DFT results

Calculations on Ba3SrCu4O8 (Cm) with r2SCAN (remark: doubtful: it includes the strain energy of another functional's geometry) yield an energy of mixing from SrCuO2 and BaCuO2 in the Cmcm structure of 11.33 meV/atom.